{"compound": "ScBiBa2O6", "space_group": "R-3", "system": "no spin", "method": "PBE", "density [g/cm³]": 6.86, "cohesive energy [eV/atom]": 5.32}